- YZrCo$_{2}$ intermetallic [No. 123], W$_{\mathrm{Zr}}$, 1 out of 8: DFT-PBEsol energy of substitution 1.3 eV
- LaPtInGa2 [P4/nmm]: DFT-PBEsol formation enthalpy -0.8 eV per atom
- HfPtGa [P-62c], Sc substituting for Hf, 1 in 12: DFT-PBEsol energy of substitution -0.4 eV
- barium strontium gold oxide Ba$_{3}$SrAu$_{2}$O [No. 71]: DFT-r2SCAN near-Fermi-level density of states (DOS, window half-width ≈ 0.4 eV) 0.722 states/eV per atom
- NiAs-type SnCu [P63/mmc], Au substituting for Sn, 1 in 16: DFT-PBEsol energy of substitution 0.5 eV
- Zn$_{23}$CdS$_{4}$Se$_{20}$ [No. 146]: DFT-HSE06 length of lattice vector a 13.88 Å, unit-cell parameter c 19.70 Å
- tantalum cobalt iridium germanide Ta$_{2}$CoIrGe$_{2}$ [No. 35]: DFT-HSE06 (remark: doubtful: it includes the strain energy of another functional's geometry) TaCoGe–TaIrGe mixing energy (P-43m endmembers as reference) 18.55 meV atom⁻¹
- lanthanum iridium germanide LaIr$_{2}$Ge$_{2}$ [No. 129]: SOGGA near-Fermi-level density of states (DOS, window half-width ≈ 0.4 eV) 0.549 states/eV per atom